## aqueous cleavage of the Ge-O bond of Ge(GeH3)3-OH (a cluster model of germanium) by F⁻, associative pathway, 3 additional explicit waters, etchant concentration 1 mol/L
ωB97M-V/SMD//B3LYP-D4 results
remark: this method missed its lab check; no saddle was found, so a constrained structure stands in for it
TS1 electronic energy relative to the free reactants (Ge-F bond forms): 1.7 kJ/mol

## the aqueous cleavage of the Ge-Si bond of GeH2(SiH3)-SiH3 (a cluster model of SiGe) by water, 6 further explicit waters, in pure water, direct path with no adduct
ωB97M-V/SMD//B3LYP-D4 results
remark: this method missed its lab check; no saddle was found, so a constrained structure stands in for it
electronic energy of the first transition state relative to the separated reactants (Ge-O forms, Ge-Si breaks and 2 H transfers): 144.8 kJ/mol

## the aqueous cleavage of the Si-O bond of Si(OSiH3)F2-OSiH3 (a cluster model of SiO2) by F⁻, 2 further explicit waters, etchant at 1 mol/L, associative path
ωB97M-V/SMD//B3LYP-D4 results
remark: this method missed its lab check; no saddle was found, so a constrained structure stands in for it
TS1 electronic energy relative to the free reactants (Si-F bond forms): -30.5 kJ/mol

## aqueous cleavage of the Al-N bond of Al(OH)2(H2O)-NHAl(OH)2(H2O) (a cluster model of AlN) by NH2OH (by its O), 3 additional explicit water molecules, 1 M etchant, pathway in which the metal first binds the incoming group
ωB97M-V/SMD//B3LYP-D4 results
remark: this method missed its lab check; includes the metal's uptake of water; the metal may hold too few waters; forms with a further bridge, which can be much lower, were left out
TS1 electronic energy relative to the free reactants (Al-O bond forms): -66.8 kJ/mol
electronic energy of the exit-channel complex relative to the separated-reactant asymptote: -144.9 kJ/mol

## aqueous oxidation of the Si-Si bond of SiH-Si under the dimer of a nine-atom cage cut from Si(100) and capped with H (a cluster model of silicon) by peracetic acid, stepwise oxidative pathway, 1 M etchant, 3 added explicit waters
ωB97M-V/SMD//B3LYP-D4 results
remark: this method missed its lab check; no saddle was found, so a constrained structure stands in for it
TS1 electronic energy relative to the free reactants (Si-O bond forms): 31.5 kJ/mol